DFT results

[ωB97X-D3(BJ)] intermediate species in the vapor-phase ligand exchange of NbBr5 with Al(C2H5)3 producing Nb(C2H5)Br4 and Al(C2H5)2Br, singlet state, old and new bonds both present: Nb-Br distance (bond that the reaction breaks) = 2.68 Å, Nb-Br Mayer bond order (bond that the reaction breaks) = 0.69, Al-C distance (bond that the reaction breaks) = 2.15 Å, Al-C Mayer bond order (bond that the reaction breaks) = 0.46, Nb-C distance (bond that the reaction forms) = 2.39 Å, Nb-C Mayer bond order (bond that the reaction forms) = 0.66
[ωB97X-D3(BJ)] product complex for the gas-phase ligand-exchange reaction NbBr5 + AlH3 → NbHBr4 + AlH2Br, in the singlet electronic state: Nb-Br distance (bond that the reaction breaks) = 4.60 Å, Nb-Br Mayer bond order (bond that the reaction breaks) = 0.02, Al-H distance (bond that the reaction breaks) = 2.32 Å, Al-H Mayer bond order (bond that the reaction breaks) = 0.06, Nb-H distance (bond that the reaction forms) = 1.72 Å, Nb-H Mayer bond order (bond that the reaction forms) = 0.87
[ωB97X-D3(BJ)] initial complex formed between NbBr5 and HCOOH in the gas phase before protolytic cleavage to Nb(HCOO)Br4 and HBr, in the singlet electronic state: Nb-Br distance (bond that the reaction breaks) = 2.55 Å, Nb-Br Mayer bond order (bond that the reaction breaks) = 0.95, H-O distance (bond that the reaction breaks) = 0.99 Å, H-O Mayer bond order (bond that the reaction breaks) = 0.87, Nb-O distance (bond that the reaction forms) = 2.26 Å, Nb-O Mayer bond order (bond that the reaction forms) = 0.31
[ωB97X-D3(BJ)] NbBr5 + AlH3 → NbHBr4 + AlH2Br (gas-phase ligand exchange): Nb-Br distance (reacting bond in the first reactant) = 2.45 Å, Nb-Br Mayer bond order (reacting bond in the first reactant) = 1.16, Hirshfeld charge on the Nb in the first reactant = 0.61 e, Al-H distance (reacting bond in the second reactant) = 1.59 Å, Al-H Mayer bond order (reacting bond in the second reactant) = 0.95, Hirshfeld charge on the Al in the second reactant = 0.49 e